Simulation summary

compound & symmetry & case & method & remark & result & measured \\
\hline
Zn4Hg2TeSSe4 & C2 & - & r²SCAN & without LO-TO splitting & top optical phonon 289 cm-1 & - \\
GaAsS4 & I-4 & - & r²SCAN & - & mean electron mass 0.87 m_e & - \\
hexagonal Zr$_{3}$In$_{3}$Al$_{2}$ & #189 & cell parameters taken from Ti$_{3}$In$_{3}$Al$_{2}$ & r²SCAN & - & mean distance to the nearest neighbour 2.802 Å; mean distance from the Zr site to its 12 nearest neighbours 2.955 Å & - \\
ZrO2 & P42/nmc & - & PET-MAD-S 1.6 (machine-learned potential) & - & mean lattice thermal conductivity at 300 K 4.842 W/(m K); lattice thermal conductivity across the c axis at 300 K 5.309 W/(m K); lattice thermal conductivity along the c axis at 300 K 3.909 W/(m K); mean lattice thermal conductivity at 300 K with a single isotope of each element 4.857 W/(m K) & thermal conductivity = 2.5 W/(m K) (tetragonal, ceramic, 293 K, Y2O3-stabilised (Y-TZP)), thermal conductivity = 2.3 W/(m K) (TZP ceramic) \\
hexagonal LiIrTe$_{2}$ & #194 & - & HSE06 & doubtful: it includes the strain energy of another functional's geometry & energy of formation -0.56 eV/atom & - \\
cubic Lu$_{2}$Si$_{2}$O$_{7}$ & #227 & - & HSE06 & - & density 7.997 g/cm³; mean distance to the nearest neighbour 1.879 Å; lattice constant a 9.512 Å; mean distance from the Lu site to its 2 nearest neighbours 2.059 Å & Lu2Si2O7 (thortveitite type, monoclinic, C2/m): density = 6.23 g/cm³ \\
orthorhombic WN & #62 & - & LDA & - & energy of formation -0.65 eV/atom & WN (phase not stated): formation enthalpy = -24 kJ/mol \\
YScIn2N4 & R3m & -3% uniaxial strain along [0001] & PBEsol & - & lattice constant a 3.337 Å; lattice constant c 30.96 Å; density 7.002 g/cm³; mean distance to the nearest neighbour 2.298 Å; shortest distance from Sc to its first shell of neighbours 2.240 Å; longest distance from Sc to its first shell of neighbours 2.300 Å & - \\